compound & system & theory & remark & isotropic ⁶⁹Ga hyperfine coupling a [MHz] & axial ⁶⁹Ga hyperfine coupling b (A∥ = a + 2b) [MHz] \\
\hline
wurtzite GaN & substitutional Ir impurity at the Ga site, charge +1, spin 1/2, about Cs symmetry, nucleus: Ga with 4 N at 1.93 to 1.94 Å, 3.26 Å from the atom with the most spin, mean of 2 alike & PBEsol on HSE06 geometries & the isotropic part lacks core polarization & 39.3 & 3.93 \\